compound & symmetry & system & experiment & theory & remark & result \\
\hline
Ni & Fm-3m & - & Debye temperature 456 K (bulk) & PBEsol & - & θ_D^el 514.9 K \\
Al6P5As & Pmm2 & - & - & PBE & - & mass density 2.547 g/cm3; average nearest-neighbor distance 2.391 Å; a-axis lattice constant 3.921 Å; unit cell dimension b 11.77 Å; cell parameter along the c axis 5.536 Å; ⟨d_NN⟩ (Al site, 4-fold coordination) 2.400 Å \\
InGaTe2 & - & sheet & - & MS2 & doubtful & E_vac − E_VBM 5.53 eV \\
BaPO2I & Cmcm & - & - & PBEsol & without LO-TO splitting & top zone-centre optical mode 679 1/cm \\
51R-SiC & R3m & +4.5% biaxial strain in the (0001) plane & unstrained SiC (alpha, wurtzite, P63mc): hole mass 1 m_e (300 K) & PBE & - & directionally averaged hole effective mass (harmonic mean) 0.517 m₀; total energy per atom referenced to zero strain 68.88 meV/atom; ⟨σ_∥⟩ (tension positive) 21.38 GPa \\
Ta3VSe10 & Amm2 & at 0.5 GPa & - & revPBE & - & theoretical lowest direct bandgap 0.290 eV \\
chromium tantalate (CrTaO4) & Cmmm & -2% equibiaxial strain in (001) & - & PBE & without LO-TO splitting & top zone-centre optical mode 815 1/cm \\
BaSrCaMgSn2O8 & P3m1 & - & - & PBE & - & mass density 4.989 g/cm3; average nearest-neighbor distance 2.075 Å; a-axis lattice constant 5.861 Å; cell parameter along the c axis 7.327 Å; ⟨d_NN⟩ (Sn site, 4-fold coordination) 1.961 Å \\
HfZrCl8 & P2 & +1.5% equibiaxial strain in (001) & - & PBE+D3(BJ) & - & a-axis lattice constant 6.286 Å; unit cell dimension b 7.505 Å; cell parameter along the c axis 6.304 Å; mass density 3.271 g/cm3; average nearest-neighbor distance 2.389 Å; shortest center-to-vertex distance in the Cl coordination polyhedron 2.311 Å \\
Na2Mn2AsSb & P4mm & - & - & HSEsol & - & highest spin magnetic moment among all atomic sites 4.128 μB \\
CaTiFe4 & F-43m & on the lattice of CaZrFe4 & - & rev-vdW-DF2 & doubtful & net magnetization 0.91 μB per atom \\
LiY3S3TeSe & P-6 & - & - & rSCAN & - & theoretical VBM–CBM gap 1.91 eV \\
AlBNP & P-6m2 & - & - & PBE+D3(BJ) & doubtful & static relative permittivity 16.0 \\
BaYCuCoO5 & P4mm & uniaxial strain ε = +1% along [100] & - & CHGNet 0.3.0 (machine-learned potential) & - & average volume per atom 13.2 Å^3/atom \\
Si4CSn3 & Pm & - & - & r2SCAN & - & average volume per atom 22.0 Å^3/atom \\
Na3AgO & Pm-3m & -1.6% equibiaxial strain in (001) & - & LDA & - & average volume per atom 17.7 Å^3/atom \\